Computed values

According to DFT-PBEsol, monoclinic BaSrAu4Ag2Zn4 (C2/m) has an atomic volume of 21 Å³/atom.